First-principles data

Crystal & Space group & System & Theory & HSE06+G0W0 offset of the lowest empty d level above the conduction band minimum [eV] \\
\hline
Ti2VO4 & C2/m & start: HSE06 & spin-polarised G0W0@HSE06 & 0.00 \\